First-principles data

formula  case  method  molybdenum height increase Δh at 129.74 fs [Å]  molybdenum height increase Δh at 163.71 fs [Å]  molybdenum height increase Δh at 206.18 fs [Å]  molybdenum height increase Δh at 261.39 fs [Å]  molybdenum height increase Δh at 329.33 fs [Å]
initially bare Mo(110), then modified (added S: 4.8 per nm²)  recoil ejection of Mo from the surface, kick along the outward normal to the Mo atom, which has 10 Mo-Mo and 1 Mo-S bonds to the surface and lies 1.83 Å below the highest atom, 0.84 nm² cell at 0 K, one trajectory after a recoil of 7.765 eV  r²SCAN molecular dynamics  3.51  4.02  4.52  5.02  5.51